Calculated properties

When the band of the O-H stretch of OH bonded to Hf (one mode per cell) at the reacting site before the step O-H* + Si(nPr)Cl3 → O-Si(nPr)Cl2* + HCl on HfO<sub>2</sub>(-111) (monoclinic, hydroxylated, terminal OH 2.3/nm², bridging OH 2.3/nm²) (1.3 nm² cell) is calculated with PBEsol (remark: such values missed their lab check in r2SCAN+rVV10), the harmonic wavenumber is 3704 cm-1.